1. perovskite KNiF3 (Pm-3m): LDA net moment 0.4 μB/atom
2. SSeSn (No. 156), 2D sheet, 3 monolayers: r2SCAN+rVV10 (remark: doubtful) ionization energy 6.6 eV
3. Ge3N4 (P31c), neutral N vacancy (site 4 of 4), 28-atom cell: LDA (remark: doubtful: the moment doesn't fit the electron count, so bands are partly filled on this k-mesh) calculated widest gap near the Fermi level 1.405 eV, calculated gap between filled and empty levels 0.000 eV
4. YSc2N3 (Cmcm), Ge substituting for N (next to 5 Sc and 1 Y), 1 in 12: PBEsol (remark: doubtful: it includes the strain energy of another functional's geometry) substitution energy 5.6 eV
5. (112̄0) wurtzite aluminum arsenide surface, film 6.0 angstroms in thickness: r2SCAN+D3(BJ) calculated band gap 1.2 eV; vs observed: bulk AlAs (F-43m): band gap = 2.16 eV (approximate)
6. ordered Na₀.₅Li₀.₅Cl (No. 166): PBEsol volume 19 Å³/atom
7. AlMoRu₂ (No. 225), indium incorporated on the aluminum sublattice, 1/8 substitution: r2SCAN lattice constant a 6.112 Å, mean distance from the doped site to its 8 nearest neighbours 2.714 Å, change in volume per atom 1.401 %
8. (101̄0) WZ indium(III) arsenide surface, film 3.8 angstroms in thickness: RPBE (remark: doubtful: it includes the strain energy of another functional's geometry) surface energy 0.2 J/m2; vs observed: InAs (F-43m): surface energy = 0.43 J/m² (single crystal, (110) face, indentation)